Calculated properties

Q: What does r2SCAN ΔSCF on r2SCAN+rVV10 geometries give for a surface Ta atom (bonded to 5 N, and to Cl of the adsorbate; 0.7 Å below the adsorbate-free surface's top heavy atom; one of 2 alike) beside intact adsorbed MoCl5 on TaN(100) (cubic, clean, distorted) (adsorption density 0.65 nm⁻²) (remark: its lab check passed, but had no case like this; the thin slab distorts; the surface is metastable, as it has a lower form; may be in another magnetic state; the slab is probably too thin, so it may be 0.4 eV off; its calibration, in a metal, may not carry over)?
A: The Ta 4f7/2 core-level binding energy relative to E_F (calibrated against one experimental peak) is 24.06 eV.